We ran perturbation theory (r²SCAN) on As1 Ge2 P3 Zn2 [C2] and found that its optical dielectric constant (AMSET input) is 11.2.

When Co2 Ge3 Sc3 [Cmcm] is calculated with r²SCAN+rVV10, for the best-conducting or the mean polarisation (remark: above a zero of ε1 at 0.45 eV that is too damped to count), the lowest plasmon energy ħω_p (highest-conductivity or averaged polarization) is 16.96 eV.

Experimentally, W2N (face-centred cubic, Fm-3m) has a formation enthalpy of -17.2 kcal/mol, or -0.249 eV/atom. We ran rev-vdW-DF2 on ditungsten nitride [P6₃/mmc] and found that its E_form is -0.31 eV/atom.

When Ga2 Sr1 Te4 [Cccm] is calculated with r2SCAN, the clamped-ion permittivity ε∞ computed with the r2SCAN functional is 7.83.

We ran r2SCAN on α-gallium sesquioxide [R3̄c] and found that its lattice thermal conductivity along the most conductive direction at room temperature (BTE, r2SCAN) is 16.95 W/(m·K).

When Ag1 F6 Pb1 [P1̄] is calculated with Boltzmann equation in the hybrid HSE06 (remark: without scattering by spins), the ratio of κL along the most conductive direction to that along the least conductive at room temperature (Boltzmann transport, HSE06) is 2.46, the lattice thermal conductivity along the least conductive direction at room temperature (BTE, HSE06) is 0.80 W/(m·K) and the Tr(κph)/3 at room temperature at the HSE06 level is 1.46 W/(m·K).

We ran HSE06+D3 on CdI2-type hafnium(IV) sulfide and found that its E_form is -1.77 eV/atom.

When Al1 N1 O2 Zn2 [Cmc2₁] is calculated with r2SCAN, the clamped-ion permittivity ε∞ computed with the r2SCAN functional is 4.14.

When Ga3 Sr3 Zn2 [Cmcm] is calculated with r2SCAN, the V/N is 25.4 Å^3/atom.

We ran r²SCAN+rVV10 with the gap of HSE06, with independent particles on CaPbTe2 [I41/amd] and found that its highest principal refractive index n_max (λ → ∞) is 3.56 and its WDD single-effective-oscillator energy Eo is 3.0 eV.

We ran PBEsol on a (111)-oriented surface of B1 C1 V2 [Cmcm] and found that its E_surf is 2.56 J/m^2.

When iron cobaltite [Imma] is calculated with r²SCAN+U, the thermal-conductivity-weighted median phonon mean free path Λ50 at room temperature (Boltzmann transport, r2SCAN with Hubbard U) is 189.6 nm and the four-phonon contribution to the total scattering rate of heat-carrying phonons at room temperature (BTE, r2SCAN+U) is 3.4 %.